Relaxed structures from a DFT study of the ligand transfer F* + TiCl4 → Cl* + TiFCl3, which hands Cl to a top In atom (originally bonded to 6 F; already with 2 Cl in place of as many F) on InF3(01-12)

They can include metastable forms and reference structures, such as a clean host or a free molecule. Learned potentials proposed many of the starting structures, and made any amorphous part.

A slab (Cl6F70In24Ti), relaxed in r2SCAN+rVV10 with the first 24 atoms held:
101
Lattice="11.4597 0 0 5.7299 10.2496 0 0 0 27.5" pbc="T T F"
F 4.925 1.24 6.003
F 10.655 1.24 6.003
F 7.801 6.435 6
F 13.531 6.436 6
F 10.554 8.828 6.565
F 16.284 8.828 6.565
F 7.689 9.105 6.56
F 13.419 9.105 6.56
F 5.389 3.709 6.727
F 11.118 3.709 6.727
F 2.524 3.971 6.723
F 8.254 3.971 6.723
In 0.406 0.037 7.272
In 6.136 0.037 7.272
F 1.966 1.437 7.312
F 7.696 1.437 7.312
In 3.796 2.465 7.317
In 9.526 2.465 7.317
In 6.662 5.218 7.319
In 12.392 5.218 7.319
F 4.825 6.239 7.313
F 10.555 6.239 7.314
In 9 7.645 7.278
In 14.73 7.645 7.277
F 4.7 0.976 8.474
F 10.474 1.012 8.484
F 7.573 6.7 8.476
F 13.323 6.683 8.473
F 9.629 8.39 9.111
F 12.498 9.549 9.107
F 6.78 9.597 9.129
F 3.759 3.405 9.165
F 9.442 3.362 9.195
F 6.593 4.299 9.185
F 12.341 4.32 9.204
F 15.331 8.335 9.156
F 8.736 0.904 10.528
F 5.807 6.749 10.55
F 11.589 6.76 10.498
F 2.997 0.892 10.593
F 5.98 1.788 10.576
F 8.801 5.925 10.648
F 11.693 1.779 10.726
F 14.522 5.927 10.74
In 4.121 2.578 11.033
In 1.217 0.003 11.122
In 6.949 0.021 11.058
In 9.814 2.572 11.097
In 6.948 5.109 11.07
In 12.662 5.094 11.137
In 9.822 7.676 11.064
In 15.518 7.679 11.163
F 7.971 8.495 11.518
F 10.875 9.401 11.534
F 16.575 9.412 11.506
F 2.339 3.428 11.625
F 10.829 4.279 11.645
F 13.687 8.549 11.603
F 8.036 3.463 11.706
F 5.183 4.218 11.718
F 7.178 0.857 12.95
F 4.374 1.745 12.928
F 10.013 1.842 13.042
F 7.143 5.891 12.989
F 10.255 6.955 12.954
F 12.859 5.832 13.062
F 4.447 7.107 13.131
F 1.285 0.503 13.162
F 12.244 3.357 13.847
F 9.255 9.342 13.804
F 15.113 9.559 13.851
F 6.459 3.442 14.271
F 12.149 8.824 14.428
F 3.403 4.111 14.486
F 9.371 4.276 14.464
In 7.719 0.168 14.817
In 4.681 2.514 14.796
In 7.515 5.128 14.846
In 10.363 7.869 14.813
F 6.331 8.417 14.784
In 10.593 2.629 14.869
In 13.009 4.99 14.981
In 7.696 10.016 14.992
F 8.55 6.87 15.123
In 15.769 7.972 15.051
F 14.169 6.719 15.215
F 2.953 1.574 15.406
F 5.94 1.023 15.52
F 8.746 1.841 15.512
F 5.419 5.704 15.504
F 11.486 6.344 15.568
Cl 11.509 0.737 16.245
F 11.651 3.849 16.204
F 14.394 9.225 16.216
F 5.027 3.405 16.717
Cl 9.311 9.129 16.75
Cl 7.506 4.851 17.28
Ti 5.011 5.168 17.397
Cl 14.184 4.924 17.475
Cl 4.979 7.519 17.535
Cl 5.28 4.894 19.543
